formula, symmetry, case, theory, result
Al2GaBAs4, R3m, "point defect Ge_Ga, 1 in 4", r2SCAN, unit-cell edge length a 3.882 angstrom; cell length c 38.11 angstrom; ⟨d⟩ from the doped site to its 4 NNs 2.450 angstrom; volume change per atom 0.505 %
InPd12Sb3, P4/mmm, "point defect Cd_Sb (site 1 of 2), 1 in 6", r2SCAN, unit-cell edge length a 4.006 angstrom; cell length c 16.03 angstrom; ⟨d⟩ from the doped site to its 12 NNs 2.838 angstrom; volume change per atom -0.552 %
CaMgRuH6, F-43m, -, HSE06, unit-cell edge length a 6.892 angstrom
ordered HfS1.5Te0.5, -, "point defect As_Te in a sheet, 1 in 6", r2SCAN, unit-cell edge length a 3.676 angstrom; b-axis length 6.465 angstrom; thickness between the outermost atoms 3.374 angstrom; ⟨d⟩ from the doped site to its 3 NNs 2.650 angstrom; per-atom area change ΔA/A0 -1.252 %